Computed values

## α-PdBi₂, point defect Sn_Bi (3-fold site), x_Sn = 6.25%
r2SCAN results
electronic density of states near the Fermi level (within about 0.4 eV): 0.408 states/eV per atom

## ZrTi3O8 (C222), N substituting for O (site 2 of 3), 1 in 24
r2SCAN results
remark: doubtful
theoretical widest band gap in the vicinity of the Fermi level: 1.419 eV

## GaIn₂As₃(11-20) surface (#156), film thickness 8.4 Å
MACE-MPA-0 (machine-learned potential) results
γ_surf: 0.45 J m⁻²

## In₂S₂Se (#5)
PET-OMat-S (machine-learned potential) results
Voigt–Reuss–Hill shear modulus: 19.07 GPa
VRH-averaged elastic modulus E: 52.08 GPa
Voigt-Reuss-Hill Poisson ratio ν_VRH: 0.365
longitudinal sound velocity vl (polycrystalline): 4.189 km/s
polycrystalline transverse sound velocity: 1.930 km/s
elastic-constant Debye temperature TD: 223.9 K

## alpha-SnO (P4/nmm)
PBE+D3(BJ) results
lattice constant a: 3.836 Å
c: 4.745 Å
crystallographic density Dx: 6.406 g/cc
mean nearest-neighbour distance: 2.241 Å
avg. interlayer spacing: 4.745 Å
observed: a = 3.79, c = 4.83 Å (romarchite), density 6.45 g/cm³ (tetragonal, 298 K)

## ordered In₁.₅Ga₀.₅S₃ (#146)
LDA results
theoretical widest band gap in the vicinity of the Fermi level: 0.244 eV
theoretical HOMO-LUMO gap: 0.244 eV

## Cr₂Si₂TeS₅, freestanding sheet
rSCAN results
remark: not the ground state; doubtful: the k-points may have missed a band edge, or a crossing of bands
CBM depth below vacuum: 4.40 eV

## Ca3Ag3As2P (P-62m)
RPBE results
remark: doubtful
elastic stiffness coefficient c44: 36.76 GPa
Voigt-Reuss-Hill Poisson ratio ν_VRH: 0.239
longitudinal sound velocity vl (polycrystalline): 4.492 km/s
polycrystalline transverse sound velocity: 2.632 km/s
elastic-constant Debye temperature TD: 308.5 K

## ordered HgS₀.₅Te₀.₅ (#160)
LDA results
electronic density of states near the Fermi level (within about 0.4 eV): 0.097 states/eV per atom

## Al₅Ni₃ (#12), point defect Cd_Al (next to 7 Al and 5 Ni), substitution level 1/20
LDA results
electronic density of states near the Fermi level (within about 0.4 eV): 0.406 states/eV per atom

## TiZrNO (#160)
r2SCAN results
lattice constant a: 3.123 Å
c: 15.57 Å

## Zn₄Mg₃O₇ (#160), neutral point defect V_Zn (site 1 of 4), cell size N_atoms = 42
PBEsol results
total magnetic moment per cell: 1.982 Bohr magnetons
maximum site-projected spin moment: 0.333 Bohr magnetons

## HfSiC₂(11-20) surface (#160), film thickness 9.9 Å
PBE results
CBM depth below vacuum: 2.95 eV

## LaNi2P2 (I4/mmm), Co substituting for Ni, 1 in 10
revPBE results
electronic density of states near the Fermi level (within about 0.4 eV): 0.529 states/eV per atom
near-EF spin polarization: -5.43 %
total magnetic moment per cell: 0.487 Bohr magnetons
maximum site-projected spin moment: 0.452 Bohr magnetons

## Ca2GaSb (Amm2)
PET-OMAD-S (machine-learned potential) results
Voigt–Reuss–Hill shear modulus: 23.21 GPa
VRH-averaged elastic modulus E: 58.53 GPa
Voigt-Reuss-Hill Poisson ratio ν_VRH: 0.261
longitudinal sound velocity vl (polycrystalline): 4.139 km/s
polycrystalline transverse sound velocity: 2.355 km/s
elastic-constant Debye temperature TD: 260.0 K

## Ti(110) surface (#225), film thickness 10.0 Å
PBE results
vacuum work function: 3.35 eV
observed: Ti (P63/mmc): work function 4.14 eV (contact potential)